{"formula": "tetragonal Y3ScIr4", "sg": "P4/mmm, No. 123", "case": "neutral O at an interstitial site, 32-atom cell", "xc": "DFT (r2SCAN)", "density of states within about 0.4 eV of the Fermi level [states/eV per atom]": 0.363}
{"formula": "tetragonal Sr6NbO8", "sg": "I4/mmm, No. 139", "case": "Cl atom occupying an O lattice site (6-fold site), 1 in 16", "xc": "PBEsol+DMFT", "largest lasting moment of a d shell in the paramagnet [μB]": 1.118, "largest instantaneous moment of a d shell [μB]": 1.671}
{"formula": "rhombohedral In3Se4", "sg": "R-3m, No. 166", "case": "Hf atom occupying an In lattice site (6-fold site), 1 in 12", "xc": "rVV10", "density of states within about 0.4 eV of the Fermi level [states/eV per atom]": 0.361}
{"formula": "rhombohedral CaSn2", "sg": "R-3m, No. 166", "xc": "DFT (LDA)", "density of states within about 0.4 eV of the Fermi level [states/eV per atom]": 0.222}
{"formula": "trigonal SnGe14C", "sg": "P3m1, No. 156", "case": "neutral C self-interstitial, 48-atom cell", "xc": "r2SCAN+SOC", "density of states within about 0.4 eV of the Fermi level [states/eV per atom]": 0.085}
{"formula": "IrAlF6", "sg": "R-3", "case": "Rh substituting for Ir, 1 in 4", "xc": "PBEsol+DMFT", "largest lasting moment of a d shell in the paramagnet [μB]": 0.874, "largest instantaneous moment of a d shell [μB]": 1.097}
{"formula": "Pd2InO4", "sg": "C2/c", "case": "Ga substituting for In, 1 in 4", "xc": "DFT (r2SCAN)", "lattice constant a [Å]": 7.909, "lattice constant b [Å]": 10.09, "lattice constant c [Å]": 5.578, "mean distance from the doped site to its 8 nearest neighbours [Å]": 2.261, "change in volume per atom [%]": -1.302}
{"formula": "tetragonal ReSTe", "sg": "I-4m2, No. 119", "case": "Ru atom occupying a Re lattice site, 1 in 8", "xc": "hybrid DFT (HSE06)", "remark": "doubtful: it includes the strain energy of another functional's geometry", "substitution energy [eV]": 0.58}
{"formula": "RbHgF2Br", "sg": "P21/m", "case": "(110) surface, 7.8 Å film", "xc": "DFT (PBEsol)", "electron affinity [eV]": 4.14}
{"formula": "tetragonal IrIn3", "sg": "P4_2/mnm, No. 136", "case": "Ge atom occupying an In lattice site (8-fold site), 1 in 24", "xc": "BEEF-vdW", "remark": "doubtful: it includes the strain energy of another functional's geometry", "substitution energy [eV]": 0.69}
{"formula": "tetragonal MgZnSe2", "sg": "I-42d, No. 122", "case": "Ag atom occupying a Mg lattice site, 1 in 8", "xc": "DFT (PBEsol)", "remark": "doubtful", "net spin moment of the cell [μB]": 0.315, "largest spin moment on one atom [μB]": 0.052}
{"formula": "Mn5Si3-type Zr5Si3", "xc": "DFT (LDA)", "density of states within about 0.4 eV of the Fermi level [states/eV per atom]": 0.540}